{"compound": "w-AlN with 12.5% Zr and 4.17% compensating vacancies on the cation sublattice", "system": "σ = 0, Al₄₀Zr₆N₄₈ SQS (one configuration), homogeneous P reversal, wurtzite → h-BN-like → inverted wurtzite", "method": "r2SCAN+rVV10", "mean distance moved by the anions relative to the cations [Å]": 1.078, "path-averaged dynamical charge of the anion [e]": -2.96}
{"compound": "a free-standing (0001) film of 4 cation layers cut from layered hexagonal (P63/mmc) ZnO", "system": "indexed on a 3.4 × 3.4 × 4.4 Å cell, bare", "method": "HSE06 on r2SCAN+rVV10 geometries", "remark": "not checked against measurements; the k-mesh can miss a band edge", "electron affinity from the bulk CBM, averaged over both surfaces [eV]": 3.69}